When ilmenite CdSnO3 in R-3 is calculated with GGA-PBEsol, the c33 is 171.3 GPa, the c44 is 31.38 GPa, the Hill-averaged Poisson ratio is 0.358, the aggregate compressional wave velocity VP is 5.372 km s⁻¹, the shear sound speed (polycrystalline) is 2.529 km s⁻¹ and the θD from elastic constants is 359.8 K. In experiments on CdSnO3 (perovskite structure, Pnma), the longitudinal speed of sound is 6.33 km/s (polycrystal) and the transverse speed of sound is 3.38 km/s (polycrystal). When SiC in P3m1 is calculated with LDA, the c33 is 554.3 GPa, the c44 is 131.2 GPa, the Hill-averaged Poisson ratio is 0.178, the aggregate compressional wave velocity VP is 11.92 km s⁻¹, the shear sound speed (polycrystalline) is 7.463 km s⁻¹ and the θD from elastic constants is 1122 K. When SiC (3C, F-43m) is measured, the Debye temperature is 1200 K. When SiC (P63mc) is measured, the Poisson's ratio is 0.17 (ceramic, X-ray elastic constant from (2.0.15) plane, sintered, textured, X-ray diffraction under bending). When SiC (phase not stated) is measured, the longitudinal speed of sound is 12.18 km/s (ceramic, SiC-B grade, density 3.23 g/cm3) and the transverse speed of sound is 7750 m/s (ceramic, ultrasonic pulse-echo). When Mg4LaGa3 in P4/mmm is calculated with GGA-PBEsol, the c33 is 99.69 GPa, the c44 is 39.79 GPa, the Hill-averaged Poisson ratio is 0.226, the aggregate compressional wave velocity VP is 4.923 km s⁻¹, the shear sound speed (polycrystalline) is 2.928 km s⁻¹ and the θD from elastic constants is 343.7 K. We ran r²SCAN on Ta3Zr2CN4 in P3m1 and found that its c33 is 743.2 GPa, its c44 is 122.1 GPa, its Hill-averaged Poisson ratio is 0.250, its aggregate compressional wave velocity VP is 6.726 km s⁻¹, its shear sound speed (polycrystalline) is 3.884 km s⁻¹ and its θD from elastic constants is 568.9 K. We ran LDA on BSe in R3m and found that its c33 is 33.22 GPa, its c44 is 10.15 GPa and its Hill-averaged Poisson ratio is 0.200. When HfV6P4 in P-6m2 (on the lattice of HfCr6P4) is calculated with r²SCAN, the c33 is 395.1 GPa, the c44 is 123.4 GPa, the Hill-averaged Poisson ratio is 0.347, the aggregate compressional wave velocity VP is 7.566 km s⁻¹, the shear sound speed (polycrystalline) is 3.666 km s⁻¹ and the θD from elastic constants is 531.7 K. When Pd4Ni4Si3Ge in I4mm is calculated with r²SCAN, the c33 is 343.9 GPa, the c44 is 77.39 GPa, the Hill-averaged Poisson ratio is 0.333, the aggregate compressional wave velocity VP is 5.738 km s⁻¹, the shear sound speed (polycrystalline) is 2.873 km s⁻¹ and the θD from elastic constants is 410.1 K. When AcOH in R-3m is calculated with GAM, the c33 is 108.9 GPa, the c44 is 33.33 GPa, the Hill-averaged Poisson ratio is 0.270, the aggregate compressional wave velocity VP is 4.037 km s⁻¹, the shear sound speed (polycrystalline) is 2.267 km s⁻¹ and the θD from elastic constants is 285.4 K. We ran GGA-PBEsol on SrAg6As2 in P4/mmm and found that its c33 is 123.6 GPa, its c44 is 27.56 GPa, its Hill-averaged Poisson ratio is 0.351, its aggregate compressional wave velocity VP is 3.707 km s⁻¹, its shear sound speed (polycrystalline) is 1.777 km s⁻¹ and its θD from elastic constants is 221.8 K. When MgAg2MoSe4 in I-4 is calculated with HSE12s (remark: not the ground state), the c33 is 57.81 GPa, the c44 is 17.05 GPa, the largest single-site spin moment (m_max) is 1.545 μ_B, the Hill-averaged Poisson ratio is 0.376, the aggregate compressional wave velocity VP is 3.599 km s⁻¹ and the shear sound speed (polycrystalline) is 1.607 km s⁻¹. We ran HSE on Pt5Au in P4/mmm and found that its c33 is 280.7 GPa, its c44 is 32.83 GPa, its Hill-averaged Poisson ratio is 0.421, its aggregate compressional wave velocity VP is 3.775 km s⁻¹, its shear sound speed (polycrystalline) is 1.392 km s⁻¹ and its θD from elastic constants is 188.5 K. When La2In2Ge2O in I4/mmm (in the unit cell of La2Y2Ge2O) is calculated with r²SCAN, the c33 is 95.64 GPa, the c44 is 21.87 GPa, the Hill-averaged Poisson ratio is 0.252, the aggregate compressional wave velocity VP is 3.867 km s⁻¹, the shear sound speed (polycrystalline) is 2.228 km s⁻¹ and the θD from elastic constants is 253.8 K. When Ca2SF2 in P-3m1 is calculated with HSE, the c33 is 129.6 GPa, the c44 is 49.35 GPa, the Hill-averaged Poisson ratio is 0.254, the aggregate compressional wave velocity VP is 6.589 km s⁻¹, the shear sound speed (polycrystalline) is 3.787 km s⁻¹ and the θD from elastic constants is 483.0 K. When Al6PAs5 in R3 is calculated with HSE, the c33 is 163.7 GPa, the c44 is 36.85 GPa, the Hill-averaged Poisson ratio is 0.262, the Vickers hardness (empirical model) is 6.723 GPa, the aggregate compressional wave velocity VP is 6.279 km s⁻¹ and the shear sound speed (polycrystalline) is 3.567 km s⁻¹. We ran HSE on Ti2CoSi2 in P4/mbm and found that its c33 is 317.8 GPa, its c44 is 147.9 GPa, its Hill-averaged Poisson ratio is 0.214, its aggregate compressional wave velocity VP is 8.362 km s⁻¹, its shear sound speed (polycrystalline) is 5.042 km s⁻¹ and its θD from elastic constants is 698.6 K. When Rh4Zn3Bi in I4/mmm is calculated with GGA-PBEsol, the c33 is 270.5 GPa, the c44 is 80.64 GPa, the Hill-averaged Poisson ratio is 0.330, the aggregate compressional wave velocity VP is 4.882 km s⁻¹, the shear sound speed (polycrystalline) is 2.458 km s⁻¹ and the θD from elastic constants is 337.2 K.